DFT results

Task: estimate the HSE06 result for a slab cut parallel to the (11-20) plane of MgCu<sub>2</sub>Se<sub>2</sub> (thickness ≈ 8 Å, indices referred to the ordered cell).
Answer: theoretical minimum direct band gap 1.746 eV

Q: What does LDA give for a (100)-oriented Rb<sub>2</sub>MnHgCl<sub>6</sub> surface in Fm-3m (10.8 Å thin film) (remark: not the ground state)?
A: The highest spin moment of any atom is 4.493 μB.

Task: estimate the r2SCAN result for an Al<sub>i</sub> (q = 0) center in ZrTa<sub>3</sub>Al<sub>2</sub>C<sub>2</sub> in P3m1 (32-atom simulation cell).
Answer: electronic DOS in a window of about ±0.4 eV centered on the Fermi energy 0.285 states/eV per atom

Task: estimate the PET-OMat-S (machine-learned potential) result for YNi<sub>2</sub>Al<sub>2</sub> in I4/mmm.
Answer: bulk modulus B 104 GPa

Q: What does PBEsol give for a Si<sub>Ge</sub> center (4-fold site) in La<sub>2</sub>Rh<sub>4</sub>ZnGe<sub>3</sub> in C222 (site fraction 1/9)?
A: The ΔE<sub>sub</sub> is -0.31 eV.

Task: estimate the HSE06 result for a Sb<sub>Ge</sub> center (next to 4 Sn) in SnGe<sub>2</sub> in I-4m2 (site fraction 1/20).
Answer: ΔE<sub>sub</sub> 0.52 eV

Q: What does r2SCAN give for C substituting for N in CaHfN2 in R-3m (1 in 14)?
A: The lattice parameter a is 3.289 Å, the cell length c is 16.79 Å, the mean distance between the dopant and its 6 nearest neighbours is 2.383 Å and the relative change in volume per atom is 0.838 %.

Q: What does HLE17 give for a neutral S vacancy (next to 2 Mo and 1 W) in a sheet of NbW2Mo2S10 (30-atom cell)?
A: The theoretical largest eigenvalue gap in the neighborhood of the Fermi level is 0.530 eV and the theoretical energy gap between occupied and unoccupied states is 0.000 eV.

Task: estimate the HSE06 result for a (11-20) film of PdAgSn2 (about 10 Å thick).
Answer: work function Φ 4.48 eV

Q: What does MS2 give for the (100) surface of BaMgAuGa2 in Imm2 (11.1 Å film)?
A: The theoretical energy band gap is 0.00 eV.

Task: estimate the optPBE-vdW result for Sc<sub>6</sub>HfZrO<sub>2</sub> in Cm.
Answer: volume per atom 19.1 Å^3/atom

Q: What does PET-OMat-S (machine-learned potential) give for a (010)-oriented Y<sub>2</sub>IrNi surface in Amm2 (5.8 Å thin film)?
A: The surface energy is 1.32 J m⁻².